DFT results

Q: What does PBEsol on HSE06 geometries give for Ag on Si's site in diamond cubic Si (Fd-3m) (charge 0, spin 1/2, about Cs symmetry, nucleus: Si with 4 Si at 2.35 to 2.37 Å, 2.35 Å from the atom with the most spin, mean of 2 alike) (remark: not the lowest state that a search found; not HSE06's ground state; may be spin-contaminated; sensitive to the k-mesh; rough, as it's sensitive to the k-mesh; the isotropic part lacks core polarization)?
A: The ²⁹Si a_iso is 11.9 MHz and the anisotropic part b of the silicon-29 hyperfine interaction (where A∥ = a + 2b) is 2.74 MHz.